According to ωB97M-V//ωB97X-D3(BJ), Br atom elimination from LaCl₂Br upon gas-phase electron capture to leave the LaCl₂⁻ anion (remark: not checked against measurements) has a thermochemical threshold energy at 0 K of 3.40 eV. According to PBE0-D3(BJ)//ωB97X-D3(BJ), the gas-phase dissociative electron attachment e⁻ + AlMe2(NHMe) → AlMe2⁻ + NHMe (remark: not checked against measurements) has a thermochemical threshold energy at 0 K of 3.35 eV.